Computed values

DFT-HSE06 gives Cd3HgSe3Te [No. 156] a computed widest gap near the Fermi level of 0.510 eV and a computed gap between filled and empty levels of 0.510 eV.